DFT results

[RPBE] indium at the coincidence-lattice interface of rhodium (111) with the aluminum-terminated (0001) face of α-phase Al2O3, areal solute density 1/0.75 nm⁻², commensurate 3:1 surface cells, θ = 30°, ε(Al2O3) = -2.2%, -2.2% (remark: not checked against measurements; an idealized interface, with no sites tried inside the Al2O3; the cell's two interfaces act on each other across the thin layer; a lower structure may exist; a lower, rearranged form isn't counted): segregation energy from a substitutional site in bulk Rh (negative if bound) (most stable site) = -0.21 eV